Calculated properties

formula & symmetry & theory & remark & result \\
\hline
AgMnSnS4 & Imma & r2SCAN shifted to the HSE06 gap & - & onset of direct absorption at 10 per μm 1.11 eV \\
Sr$_{2}$La$_{2}$Cr$_{3}$MoO$_{12}$ & C2/m & r2SCAN+U shifted to the HSE06 gap & - & onset of direct absorption at 10 per μm 3.04 eV \\
Mg2PtO4 & Imma & r2SCAN shifted to the HSE06 gap & - & onset of direct absorption at 10 per μm 4.41 eV \\
C$_{5}$H$_{5}$N$_{5}$O$_{5}$ & C2/c & r2SCAN+rVV10 shifted to the HSE06 gap & - & onset of direct absorption at 10 per μm 3.27 eV \\
Sr$_{2}$Bi$_{2}$O$_{2}$S$_{3}$ & C2/m & r2SCAN shifted to the HSE06 gap+SOC & - & onset of direct absorption at 10 per μm 2.66 eV; direct absorption at 589 nm 6.4 per μm \\
MgV$_{2}$O$_{2}$F$_{6}$ & C2 & r2SCAN+U shifted to the HSE06 gap & - & onset of direct absorption at 10 per μm 3.77 eV \\
EuLu$_{2}$O$_{4}$ & Pnma & r2SCAN shifted to the HSE06 gap & - & onset of direct absorption at 10 per μm 2.41 eV; direct absorption at 589 nm 5.1 per μm \\
Cs$_{4}$Ga$_{5}$Al & C2 & r2SCAN shifted to the HSE06 gap & - & onset of direct absorption at 10 per μm 1.37 eV \\
DyAsTe & Pnma & r2SCAN shifted to the HSE06 gap & 4f levels left out & onset of direct absorption at 10 per μm 1.09 eV \\
C$_{24}$H$_{12}$Cl$_{4}$O$_{8}$S$_{8}$ & C2/m & r2SCAN+rVV10 shifted to the HSE06 gap & - & onset of direct absorption at 10 per μm 1.15 eV; direct absorption at 589 nm 0.061 per μm \\
Na$_{2}$NpSnSe$_{4}$ & P2/m & r2SCAN+rVV10 shifted to the HSE06 gap & - & onset of direct absorption at 10 per μm 2.81 eV \\
Zn$_{2}$V$_{4}$O$_{9}$ & P$\bar{1}$ & r2SCAN+U shifted to the HSE06 gap & - & onset of direct absorption at 10 per μm 0.97 eV \\